{"formula": "bare Rh(111) surface", "case": "ordered monolayer of the thiol C18H38S (R-SH → RS* + ½ H2, R = octadecyl), 4.6 molecules per nm², 2 per cell", "xc": "rev-vdW-DF2", "remark": "this kind of calculation missed its lab check; such tilts were far too large", "average inclination of the tails to the substrate normal [°]": 36}
{"formula": "reaction Pt(MeCp)(CH3)3* → Pt(cyclo[C(CH2)CHCHCHCH])(CH3)3* + H* on Si-terminated PtSi(011) (axes b < a < c)", "xc": "harmonic transition-state theory on optB88-vdW//rev-vdW-DF2", "remark": "the same calculation in rev-vdW-DF2 missed its lab check on barriers", "log₁₀ of the forward rate constant k_f (s⁻¹) at 200 °C": 5.2, "log₁₀ of the forward rate constant k_f (s⁻¹) at 300 °C": 6.5, "log₁₀ of the forward rate constant k_f (s⁻¹) at 400 °C": 7.5, "log10 of the reaction probability per gas-surface collision at 300 °C": -2.4}
{"formula": "CH3C(CH2)CH3 adsorbed on Si-terminated t-MoSi2(112)", "xc": "r2SCAN+rVV10//rev-vdW-DF2", "remark": "the same calculation in rev-vdW-DF2 missed its lab check", "chemisorption or physisorption energy (negative if bound) [eV]": -1.34, "E_f (vs. CH4(g), H2(g)) [eV]": 2.37}
{"formula": "ethylenediamine-assisted hydrolysis of the Si–O bond in Si(OH)3-OSiH3 (SiO2 cluster model) in aqueous solution", "case": "3 further explicit waters, etchant at 1 mol/L, associative path", "xc": "r2SCAN-D4/SMD//B3LYP-D4", "remark": "this method missed its lab check", "Gibbs free energy of activation ΔG‡ at 25 °C for the greatest climb from the reactants or any previously reached minimum [kJ mol⁻¹]": 53.6, "lg(k/s⁻¹) per bond from Eyring theory at 25 °C and c(etchant) = 1 mol/L": 3.4}
{"formula": "a-In-Ga-O (cation ratio In:Ga = 2:1)", "case": "O atom (bonded to 3 In and 1 Ga; to 2 In and 1 Ga without the defect; 2.81 Å from the defect) at an O vacancy holding two H (charge +2; as one H on metal and a hydroxyl; the missing O was bonded to 3 In and 1 Ga; nearest metals In at 2.1 Å, Ga at 2.1 Å, In at 2.4 Å, In at 2.6 Å and In at 3.3 Å)", "xc": "HSE06 on r2SCAN geometries", "remark": "such values missed their lab check; a learned potential made the glass", "¹⁷O QCC (C_Q) [MHz]": 4.50}
{"formula": "pristine (010) facet of Pnma NiSi (smallest lattice constant b)", "case": "surface Ni atom (bonded to H and 4 Si, and to Si of the adsorbate; 0.3 Å above the adsorbate-free surface's top heavy atom) beside intact adsorbed SiH(NMe2)3, coverage 0.89 per nm²", "xc": "r2SCAN+rVV10", "remark": "the thin slab distorts; the surface is metastable, as it has a lower form; at best metastable, as a reacted form is lower", "Ni-H bond distance [Å]": 1.52, "shortest Ni-Si bond distance [Å]": 2.28, "d_max(Ni–Si) [Å]": 2.41, "surface–adsorbate Ni–Si bond length [Å]": 2.29}
{"formula": "outward diffusion of C at the Ru(0001) surface", "case": "1.7 C atoms/nm², from its most stable site up to 2.15 Å deep to that on the surface", "xc": "BEEF-vdW on rescaled rev-vdW-DF2 geometries", "overall energy barrier without zero-point correction [eV]": 0.40}
{"formula": "gaseous Ti(NCO)4", "case": "name: tetrakis(isocyanato)titanium", "xc": "ωB97X-D3(BJ)", "Ti–N distance (center to ligand) [Å]": 1.865, "smallest N–Ti–N bond angle [°]": 109, "widest angle at titanium between two Ti–N bonds [°]": 110}
{"formula": "cleavage of hydrogen from surface-bound CH3CNCH3, with CH3CNCH2 and H both staying adsorbed, on θ-CuAl2(001) terminated by aluminum", "xc": "rev-vdW-DF2", "remark": "not checked against measurements", "reaction energy at infinite separation of the adsorbed species [eV]": 0.32}
{"formula": "pair of neutral Tc and Tl atoms in vacuum", "case": "lowest electronic state found, spin-unrestricted", "xc": "scalar-relativistic MP2", "remark": "unlike r2SCAN's", "net unpaired electron count at an internuclear distance of 1.1 Å": 0.00, "net unpaired electron count at an internuclear distance of 1.5 Å": 0.00, "net unpaired electron count at an internuclear distance of 1.8 Å": 2}
{"formula": "AlN (wurtzite), Sr content 12.5% and Ti content 12.5% of cation sites", "case": "stress-free, one quasi-random Al36Sr6Ti6N48 cell, single domain", "xc": "r2SCAN+rVV10", "clamped-ion piezoelectric stress constant e33 [C m⁻²]": -0.57, "e33 (internal-strain contribution) [C m⁻²]": 1.83, "clamped-ion elastic stiffness C33 [GPa]": 399}
{"formula": "gaseous MoO(NMe2)", "case": "name: (dimethylamido)oxomolybdenum", "xc": "binary-encounter-Bethe (BEB) theory on Hartree-Fock orbitals with an ωB97M-V threshold", "remark": "not checked against measurements; Hartree-Fock's electronic state may differ from DFT's", "electron-impact ionization rate constant (Maxwellian EEDF, T_e = 2 eV) [m³/s]": 6.3e-16, "electron-impact ionization rate constant (Maxwellian EEDF, T_e = 3 eV) [m³/s]": 3.7e-15, "electron-impact ionization rate constant (Maxwellian EEDF, T_e = 5 eV) [m³/s]": 2e-14, "electron-impact ionization rate constant (Maxwellian EEDF, T_e = 10 eV) [m³/s]": 9.3e-14}
{"formula": "a-InGaZnO (In:Ga:Zn = 1:3:2)", "case": "13 O atoms (those within 4 Å of the defect) at an O vacancy holding one H (charge -1; as H on metal; the missing O was bonded to 1 In, 1 Ga and 2 Zn; nearest metals Ga at 1.5 Å, Zn at 1.9 Å, Zn at 2.6 Å, In at 2.7 Å and Ga at 3.6 Å)", "xc": "r2SCAN", "remark": "not checked against measurements; a learned potential made the glass; it may ionize in a larger cell; metals trap two of the electrons, and in HSE06 such forms are almost never as stable as charge +1; without the cell's charged background, about 0.2 eV higher per unit of positive charge", "average initial-state O 1s core-level binding energy shift relative to the same atoms in the defect-free structure [eV]": -0.38}
{"formula": "mixed H/I-terminated Ge(111), made from the one-H-per-top-Ge-atom surface by replacing 0.8 H per nm² with I", "case": "1.25 nm² cell", "xc": "r2SCAN+rVV10", "remark": "from a provisional projection", "mean I-Ge ICOHP for added I bonded to 1 Ge [eV]": -4.68, "⟨ICOBI⟩(I–Ge), added I, CN_Ge = 1": 0.89}
{"formula": "the gas-phase reaction AlH2F → AlHF + H", "xc": "rev-vdW-DF2//PBE0-D3(BJ)", "remark": "not checked against measurements", "molar reaction enthalpy at 298 K [kJ mol⁻¹]": 341.7}
{"formula": "BH3 adsorbed on hydroxylated α-Al2O3(0001), with 15.3 bridging OH per nm²", "case": "coverage 0.73 per nm², intact", "xc": "rev-vdW-DF2//r2SCAN+rVV10", "remark": "not checked against measurements", "adsorption energy using one-half the total energy of free B2H6 as the zero [eV]": -0.61}
{"formula": "α-quartz silicon dioxide", "sg": "P3221", "case": "point defect C_O, in its lowest form at each charge", "xc": "DD-r2SCAN", "remark": "not checked against measurements", "algebraically smallest eigenvalue of P_ij, the elastic dipole tensor, in the -2 charge state with E_F at the valence-band edge (positive if the crystal expands) [eV]": -3.7, "elastic dipole tensor, middle principal component, q = -2, E_F at VBM, positive if the defect expands the lattice [eV]": 1.3, "largest principal value of the elastic dipole tensor in charge state -2 with the Fermi level at the VBM (positive for lattice expansion) [eV]": 5.3}
{"formula": "underdense amorphous InGaZnO4 of density 5.53 g/cm³", "case": "O atom (of a hydroxyl; neighbours In at 2.19 Å (which has 5 O), In at 2.30 Å (6 O); H at 0.970 Å; 0.97 Å from the defect) at interstitial H (charge -1; as a hydroxyl; nearest metals In at 2.5 Å, In at 2.7 Å, Ga at 2.9 Å, In at 3.0 Å and Ga at 3.0 Å)", "xc": "LAK ΔSCF on r2SCAN geometries", "remark": "a learned potential made the glass; it may ionize in a larger cell; metals trap two of the electrons, and in HSE06 such forms are almost never as stable as charge +1; without the cell's charged background, about 0.2 eV higher per unit of positive charge", "oxygen 1s core-level binding energy minus its mean value in the film without defects [eV]": 0.71}
{"formula": "Mo2N (dimolybdenum nitride)", "sg": "I41/amd", "case": "free-standing 0.75 nm thick (101) film, 12 atomic layers, both faces Mo-terminated and cut 0.94 Å above the next Mo/N layer", "xc": "RPBE on rescaled r2SCAN geometries", "remark": "this method missed its lab check on elements' work functions", "work function [eV]": 3.87}
{"formula": "a-Ga-Zn-O (cation ratio Ga:Zn = 1:5)", "case": "Ga atom (bonded to 4 O; 3.36 Å from the defect) at interstitial H (charge -1; as H on metal; nearest metals Zn at 1.7 Å, Zn at 1.8 Å, Zn at 2.6 Å, Zn at 3.3 Å and Zn at 3.3 Å)", "xc": "r2SCAN", "remark": "such values missed their lab check; a learned potential made the glass; usually not the lowest form at this charge", "⁷¹Ga quadrupole coupling constant (C_Q) [MHz]": 9.7, "electric-field-gradient (EFG) asymmetry η": 0.11}
{"formula": "wurtzite AlN doped with 50% Sc on the cation sites", "case": "(0001) film at -2% biaxial strain, one quasi-random Al24Sc24N48 cell", "xc": "r2SCAN+rVV10", "density [g/cc]": 3.471, "effective polar phonon frequency for E ⊥ c [cm-1]": 602, "effective polar phonon frequency (∥ c) [cm-1]": 462}
{"formula": "Ca+Ti co-substituted GaN in the zinc blende structure (cation site fractions: Ca 16.7%, Ti 16.7%)", "case": "stress-free, one quasi-random Ga32Ca8Ti8N48 cell", "xc": "HSE06 on r2SCAN+rVV10 geometries", "remark": "not checked against measurements", "VBO vs. wurtzite phase, anion-site alignment [eV]": -0.13, "conduction band minimum relative to that of the wurtzite phase, anion-aligned [eV]": 0.01}
{"formula": "clean Al(111) surface after uptake of 3.6 I atoms/nm²", "case": "removal of one surface atom as Al(g), 0.83 nm² cell", "xc": "rev-vdW-DF2//r2SCAN+rVV10", "remark": "not checked against measurements; an upper bound", "ΔE_rem (minimum over sites found, any ligands supplied by the surface) [eV]": 3.56}
{"formula": "bare TiN(100)", "case": "surface Ti atom (bonded to 5 N, and to C of the adsorbate; 0.1 Å below the adsorbate-free surface's top heavy atom) beside reacted SiMe3Cl (split into C3H9Si (on N and Ti) and Cl (on Ti)), coverage 0.86 per nm²", "xc": "r2SCAN ΔSCF on r2SCAN+rVV10 geometries", "remark": "its lab check passed, but had no case like this; its calibration, in a metal, may not carry over; other products may be lower", "Ti 2p3/2 core-level binding energy relative to E_F (calibrated against one experimental peak) [eV]": 454.70}